Calculated properties

1. Ni3Th (No. 51), (001) facet, NM calculation: r²SCAN+rVV10 work function 3.66 eV
2. ordered Hg0.45Zn0.55Se0.8S0.2 (No. 82): r²SCAN+rVV10 net moment 0.00 μB per atom
3. LiNiO4V (No. 13): r²SCAN+U energy of the cheapest swap of two unlike atoms 0.10 eV
4. BaBi2O24Ru8 (No. 8): r²SCAN+rVV10 shear modulus 35 GPa, Young's modulus 94 GPa
5. ordered Ga0.5Al0.5Sb (No. 160): r²SCAN+rVV10 volume 28.8 Å³ per atom
6. N24P7ReZn16 (No. 6): r²SCANh theoretical band gap with spin-orbit coupling 1.61 eV, density 5.82 g/cm³, energy above competing phases 25 meV/atom
7. ThMo6S8 (R-3), (11-20) surface: RPBE adsorption energy of H by RPBE 0.57 eV
8. C6Ga3Hf10Tl2 (No. 187), (0001) facet: DFT (r2SCAN) surface energy 0.70 J/m²
9. Al2CaO4 (No. 59), (101) facet: DFT (r2SCAN) surface energy 1.44 J/m²
10. Nb2Se4Sr (No. 60), (100) facet: r²SCAN+rVV10 work function 1.86 eV
11. Ni2O4Si (No. 62): DFT (r2SCAN) shear modulus 80 GPa, Young's modulus 206 GPa [observed: shear modulus 80.7 GPa (olivine, single crystal, 298 K, Hill average of single-crystal constants, Brillouin scattering)]
12. C6F2Sc5Ta2 (No. 166): DFT (r2SCAN) energy of formation -1.36 eV per atom
13. AuO8TaV2 (No. 12), (10-1) facet, on: cation: r²SCAN+U adsorption energy of H2O on a metal or metalloid ion -1.19 eV, adsorption energy of NH3 on a metal or metalloid ion -1.54 eV, adsorption energy of H2O on a metal or metalloid ion less that of NH3 0.35 eV
14. LaOSe (No. 64): hybrid DFT (HSE06) theoretical least direct gap 2.28 eV, theoretical band gap with spin-orbit coupling 1.38 eV, density 6.21 g/cm³, energy above competing phases 26 meV/atom
15. Co2GaHf (No. 225): DFT (r2SCAN) density 11.14 g/cm³, energy above competing phases -72 meV/atom, cohesive energy 5.12 eV/atom, states at Fermi level 0.24 per eV per atom
16. Ge2P2Se6 (No. 148): r²SCAN+rVV10 energy of formation -0.15 eV per atom